First-principles data

At the PBEsol level, ScCo2Ag (P4/mmm) shows a density of electronic states g(E) within roughly 0.2 eV on either side of the Fermi level of 0.990 states/eV per atom, an avg. Fermi velocity v_F of 2.273 10⁵ m/s, a spin polarisation near the Fermi level of -84.85 %, a VRH shear modulus G of 69.34 GPa, a VRH-averaged elastic modulus E of 180.1 GPa and an elastic stiffness coefficient c11 of 218.8 GPa. At the v2-sregTM level, Sc4InB2S (P-6m2) shows a density of electronic states g(E) within roughly 0.2 eV on either side of the Fermi level of 0.664 states/eV per atom. According to r2SCAN+D3(BJ), hexagonal Ti2Al (P6_3/mmc, #194) has a density of electronic states g(E) within roughly 0.2 eV on either side of the Fermi level of 1.009 states/eV per atom. According to LDA, trigonal Ti2Re (P-3m1, #164) has a density of electronic states g(E) within roughly 0.2 eV on either side of the Fermi level of 1.045 states/eV per atom and an avg. Fermi velocity v_F of 3.049 10⁵ m/s.